Within HSE06, the (110) surface of IrRhZnAl [F-43m] (8.4 Å film) (remark: doubtful: it includes the strain energy of another functional's geometry) is found to have a specific surface energy of 2.27 J m-2.

The (001) surface of BaSrGe3 [Cmcm] (6.3 Å film) was studied in PET-OMAD-S (machine-learned potential), where its specific surface energy equals 0.57 J m-2.

Within r²SCAN+rVV10, the (010) surface of LiP [P21/c] (4.9 Å film) is found to have a specific surface energy of 0.72 J m-2.

the (1 0 0) Hf2TiGe2 surface [P4/mbm] (slab thickness = 10.3 Å) was studied in SevenNet-l3i5 (machine-learned potential), where its specific surface energy equals 1.90 J m-2.

the (1 1 0) Tl2RuCl2Br4 surface [C2/m] (slab thickness = 5.7 Å) was studied in SevenNet-l3i5 (machine-learned potential), where its specific surface energy equals 0.03 J m-2.

the (11-20) Zr4ZnGaC2 surface [P-6m2] (slab thickness = 6.6 Å) was studied in HSE06 (remark: doubtful: it includes the strain energy of another functional's geometry), where its specific surface energy equals 1.96 J m-2.

Within BEEF-vdW, the (11-20) Cu2FeAlO4 surface [P-3m1] (slab thickness = 7.0 Å) (remark: doubtful: it includes the strain energy of another functional's geometry) is found to have a specific surface energy of 0.93 J m-2.

The (11-20) surface of NaNdSe2 [R-3m] (4.2 Å film) was studied in PBEsol+SOC, where its specific surface energy equals 0.62 J m-2.